Simulation summary

methylated a-SiO2 (SiOCH model) with 2.8 Si-CH3 and 1.4 OH per nm², reaction O-H* + Ru(tmm)(CO)3 → O-Ru(CO)3(tmm·H)* (Ru(tmm)(CO)3 = tricarbonyl(trimethylenemethane)ruthenium) at a full inhibitor layer of (3-aminopropyl)triethoxysilane (bound by APTES + H* → SiC7H18NO2* + C2H6O; 0.7 per nm²), 1.45 nm² supercell, gas pressure 10 Pa; transition-state theory on optB88-vdW//r²SCAN+rVV10 (remark: not checked against measurements; one patch of a glass that a learned potential made; the product can fall back, so it assumes a further step that takes 1 s; the slab may have a lower form; with estimated vibrations); base-10 logarithm of the per-site net rate in s⁻¹ at 150 °C, assuming no competing reactions -10.6; base-10 logarithm of the per-site net rate in s⁻¹ at 250 °C, assuming no competing reactions -11.2; base-10 logarithm of the per-site net rate in s⁻¹ at 350 °C, assuming no competing reactions -11.6
non-crystalline HfO2 with 6.7 surface OH groups per square nanometer, reaction [C4H7O2]* + Hf(NMe2)4 → NMe2* + [C4H7O2]Hf(NMe2)3* (Hf(NMe2)4 = tetrakis(dimethylamido)hafnium) at a full inhibitor layer of butanoic acid (bound by nPrCOOH + OH* → C4H7O2* + H2O; 5.0 per nm²), 1.19 nm² supercell, gas pressure 10 Pa; transition-state theory on ωB97M-V//r²SCAN+rVV10 (remark: not checked against measurements; from a constrained structure, not a true saddle; one patch of a glass that a learned potential made; the final products' energy is unknown; with estimated vibrations); base-10 logarithm of the per-site net rate in s⁻¹ at 150 °C, assuming no competing reactions -34.6; base-10 logarithm of the per-site net rate in s⁻¹ at 250 °C, assuming no competing reactions -29.5; base-10 logarithm of the per-site net rate in s⁻¹ at 350 °C, assuming no competing reactions -26.0
bare W(110) slab, reaction MoO2(acac)2 → MoO(acac)2* + O* (MoO2(acac)2 = bis(acetylacetonato)dioxomolybdenum) at a full inhibitor layer of (dimethylamino)trimethylsilane (bound by SiMe3(NMe2) → SiC5H14N* + ½ H2; 2.0 per nm²), 1.48 nm² supercell, gas pressure 10 Pa; transition-state theory on optB88-vdW//r²SCAN+rVV10 (remark: not checked against measurements; the inhibitors move aside, over an unknown barrier; with estimated vibrations); base-10 logarithm of the per-site net rate in s⁻¹ at 150 °C, assuming no competing reactions 1.6; base-10 logarithm of the per-site net rate in s⁻¹ at 250 °C, assuming no competing reactions 3.5; base-10 logarithm of the per-site net rate in s⁻¹ at 350 °C, assuming no competing reactions 3.3
bare Ru(0001) slab, reaction C6H15O3Si* → C6H14O3Si + H* at a full inhibitor layer of trimethoxy(propyl)silane (bound by Si(nPr)(OMe)3 → SiC6H15O3* + ½ H2; 1.9 per nm²), 1.57 nm² of surface per supercell; transition-state theory on rev-vdW-DF2//r²SCAN+rVV10 (remark: r2SCAN+rVV10 missed its lab check on layers' densities and losses; faster ways of decomposing weren't searched; the loss may only thin the layer); base-10 logarithm of the per-site net rate in s⁻¹ at 150 °C, assuming no competing reactions 1.3; base-10 logarithm of the per-site net rate in s⁻¹ at 250 °C, assuming no competing reactions 5.2; base-10 logarithm of the per-site net rate in s⁻¹ at 350 °C, assuming no competing reactions 7.8; base-10 logarithm of the per-site net rate in s⁻¹ at 450 °C, assuming no competing reactions 9.2
bare TiN(100), reaction CCTBA → Co2(CO)5(C6H10)* + CO* (CCTBA = dicobalt hexacarbonyl tert-butylacetylene) at a full inhibitor layer of butanethiol (bound by BuSH → C4H9S* + ½ H2; 5.6 per nm²), 1.78 nm² cell, gas at 10 Pa; transition-state theory on rev-vdW-DF2//r²SCAN+rVV10 (remark: not checked against measurements; from a constrained structure, not a true saddle; its electronic state is in doubt; the final products' energy is unknown; the reference layer relaxed to a lower form; with estimated vibrations); base-10 logarithm of the per-site net rate in s⁻¹ at 150 °C, assuming no competing reactions -79.9; base-10 logarithm of the per-site net rate in s⁻¹ at 250 °C, assuming no competing reactions -65.1; base-10 logarithm of the per-site net rate in s⁻¹ at 350 °C, assuming no competing reactions -54.9
bare Cu(111) slab, reaction Ta(NtBu)(NMe2)3 → Ta(NtBu)(NMe2)2* + NMe2* (Ta(NtBu)(NMe2)3 = (tert-butylimido)tris(dimethylamido)tantalum) at a full inhibitor layer of aniline (bound by aniline → C6H6N* + ½ H2; 5.4 per nm²), less one molecule per cell,, 1.48 nm² supercell, gas pressure 10 Pa; transition-state theory on optB88-vdW//r²SCAN+rVV10 (remark: not checked against measurements; a surface atom is drawn up, over an unknown barrier; from a constrained structure, not a true saddle; the final products' energy is unknown; the inhibitors move aside, over an unknown barrier; with estimated vibrations); base-10 logarithm of the per-site net rate in s⁻¹ at 150 °C, assuming no competing reactions -29.7; base-10 logarithm of the per-site net rate in s⁻¹ at 250 °C, assuming no competing reactions -25.1; base-10 logarithm of the per-site net rate in s⁻¹ at 350 °C, assuming no competing reactions -21.9